{"formula": "Mg6SiSnGe", "sg": "Imm2", "case": "+2.4% biaxial strain in the (010) plane", "xc": "PET-OMat-S (machine-learned potential)", "energy relative to the unstrained cell [meV/atom]": 7.578, "mean in-plane stress, positive in tension [GPa]": 2.160}
{"formula": "ordered Mg0.5Zn0.5Se", "sg": "Cm", "xc": "PBEsol", "mean electron mass [m_e]": 0.14}